Relaxed structures from a DFT study of the reaction SiHCl3* → SiCl3* + H* on Si-terminated C54-TiSi2(111) precovered with 3.7 N(CH3)2 per nm²

They can include metastable forms and reference structures, such as a clean host or a free molecule. Learned potentials proposed many of the starting structures, and made any amorphous part.

A slab (C10H30N5Si48Ti24), relaxed in rev-vdW-DF2 with the first 30 atoms held:
117
Lattice="11.8869 0 0 -3.2621 11.4608 0 0 0 25" pbc="T T F"
Si 0.07 2.651 6
Si 6.014 2.651 6
Si 2.945 6.471 6
Si 8.889 6.471 6
Si -0.123 10.292 6
Si 5.82 10.292 6
Si 3.042 1.896 6.934
Si 8.986 1.896 6.934
Si -0.026 5.716 6.934
Si 5.917 5.716 6.934
Si 2.849 9.536 6.934
Si 8.792 9.536 6.934
Ti 5.072 0.384 7.256
Ti 11.016 0.384 7.256
Ti 2.004 4.204 7.256
Ti 7.947 4.204 7.256
Ti -1.065 8.024 7.256
Ti 4.879 8.024 7.256
Ti -0.968 3.448 8.19
Ti 4.975 3.448 8.19
Ti 1.907 7.269 8.19
Ti 7.85 7.269 8.19
Ti -1.162 11.089 8.19
Ti 4.782 11.089 8.19
Si 1.062 1.936 8.512
Si 7.005 1.936 8.512
Si 3.937 5.757 8.512
Si 9.88 5.757 8.512
Si 0.868 9.577 8.512
Si 6.812 9.577 8.512
Si 3.784 8.858 9.444
Si 3.99 1.211 9.453
Si 9.93 1.217 9.451
Si 0.92 5.021 9.459
Si 6.869 5.032 9.461
Si -2.118 8.85 9.457
Si 2.936 3.443 9.729
Si 8.869 3.471 9.743
Si -0.136 7.269 9.722
Si 5.792 7.273 9.692
Si 8.679 11.088 9.722
Si 2.733 11.122 9.75
Si -0.045 2.706 10.56
Si 5.931 2.753 10.638
Si 2.796 6.516 10.55
Si 8.782 6.503 10.557
Si -0.221 10.354 10.574
Si 5.714 10.355 10.568
Ti -1.069 4.996 11.13
Ti 4.836 5.03 11.085
Ti 7.763 8.82 11.112
Ti 2.011 1.204 11.181
Ti 7.946 1.21 11.16
Ti 1.818 8.811 11.15
Ti 4.747 8.028 11.849
Ti 10.857 0.38 11.879
Ti 1.935 4.221 11.902
Ti -1.18 8.043 11.902
Ti 4.999 0.335 12.039
Ti 7.83 4.228 11.999
Si 9.933 2.729 12.215
Si 4.057 2.762 12.244
Si 0.839 6.517 12.225
Si 6.739 6.556 12.16
Si 3.834 10.329 12.167
Si -2.285 10.363 12.233
Si 9.06 6.417 12.928
Si 0.037 10.127 12.943
Si 0.313 2.431 13.058
Si 3.131 6.42 13.1
Si 6.174 9.961 13.102
Si 6.312 2.197 13.195
N 6.993 3.645 14.079
H 5.199 4.788 14.126
N 5.813 0.935 14.398
H 8.706 2.501 14.641
H 4.442 11.438 14.55
H 1.932 0.922 14.822
H 4.002 1.947 14.811
N 0.449 2.405 14.818
C 6.054 4.552 14.768
N 6.531 9.693 14.794
H 10.835 0.052 14.936
N 3.075 6.386 14.863
H 5.606 7.807 14.911
H 2.636 4.328 14.957
H 6.57 5.494 15.02
H 3.304 8.466 15.017
C 6.782 0.109 15.128
C 8.044 3.276 15.052
H -0.967 3.93 15.098
C 4.711 1.272 15.306
H 8.651 4.167 15.286
H 3.092 10.575 15.34
C 1.368 1.545 15.531
C 6.251 8.466 15.511
C 7.395 10.598 15.525
H 4.17 0.354 15.598
C 2.539 5.239 15.57
C 2.904 7.626 15.601
C -0.425 3.172 15.681
H 5.683 4.092 15.703
H 7.188 7.915 15.732
H 8.379 10.134 15.741
H 1.465 5.375 15.811
H 1.832 7.832 15.808
H 7.593 2.904 15.992
H 7.044 0.58 16.096
H 2.08 2.133 16.142
H 0.826 0.869 16.221
H 5.086 1.759 16.227
H 10.722 2.523 16.194
H 0.155 3.692 16.465
H 3.08 5.076 16.522
H 5.744 8.67 16.474
H 6.939 10.892 16.492
H 3.434 7.588 16.572
